Computed values

[rev-vdW-DF2] hexagonal B₂NAs (P6̄m2): formation energy = 0.68 eV/atom